First-principles data

NaNiO2 (P21/c), +4.5% shear strain between [100] and [010] / DFT-PBEsol / lowest optical phonon at the zone centre (negative if imaginary) 117.1 cm⁻¹
trigonal Al2CuPt3 (P3m1, No. 156) / DFT-PBEsol / lowest optical phonon at the zone centre (negative if imaginary) 34.38 cm⁻¹
Hf2GaC (R3m) / DFT-PBEsol / lowest optical phonon at the zone centre (negative if imaginary) 101.2 cm⁻¹
trigonal Ag2MgSrSi2 (P-3m1, No. 164) / HSEsol / lowest optical phonon at the zone centre (negative if imaginary) 71.36 cm⁻¹
AgZn2GaSe4 (I-42m) / DFT-HSE06 / lowest optical phonon at the zone centre (negative if imaginary) 48.93 cm⁻¹
triclinic Cd5ZnS4Te2 (P1, No. 1) / DFT-HSE06 / lowest optical phonon at the zone centre (negative if imaginary) 39.54 cm⁻¹
rhombohedral TaAu3SSe3 (R3m, No. 160) / DFT (LDA) / lowest optical phonon at the zone centre (negative if imaginary) 33.45 cm⁻¹
orthorhombic Ti3SeS (Cmcm, No. 63), with the lattice vectors of Zr3SeS / DFT-PBEsol / lowest optical phonon at the zone centre (negative if imaginary) 68.24 cm⁻¹
hexagonal CuAuCa2P2 (P-6m2, No. 187) / SevenNet-0 (machine-learned potential) / lowest optical phonon at the zone centre (negative if imaginary) 32.26 cm⁻¹
hexagonal CuHfGe (P63/mmc, No. 194) / HISS / lowest optical phonon at the zone centre (negative if imaginary) 67.32 cm⁻¹
Zr3O2S (P63/mmc) / DFT-PBEsol / lowest optical phonon at the zone centre (negative if imaginary) 82.48 cm⁻¹
monoclinic NbTa3CN3 (Pm, No. 6) / PET-OMAD-S (machine-learned potential) / lowest optical phonon at the zone centre (negative if imaginary) 140.6 cm⁻¹
GaAlPSb (P-4m2), at 1.5 GPa / DFT-PBEsol / lowest optical phonon at the zone centre (negative if imaginary) 53.41 cm⁻¹ / mean lattice thermal conductivity at 300 K 19.66 W/(m K) / lattice thermal conductivity across the c axis at 300 K 22.63 W/(m K) / lattice thermal conductivity along the c axis at 300 K 13.74 W/(m K) / mean lattice thermal conductivity at 300 K with a single isotope of each element 20.11 W/(m K)
hexagonal HfWS4 (P-6m2, No. 187), with the lattice vectors of WMoS4 / r2SCAN+D3(BJ) / lowest optical phonon at the zone centre (negative if imaginary) 23.82 cm⁻¹
tetragonal CoLaBN (P4/nmm, No. 129) / DFT-HSE06 / lowest optical phonon at the zone centre (negative if imaginary) 111.3 cm⁻¹
rhombohedral Sb3Ga2N4As (R3m, No. 160), with the lattice vectors of In3Ga2N4As / DFT-r2SCAN / lowest optical phonon at the zone centre (negative if imaginary) -86.52 cm⁻¹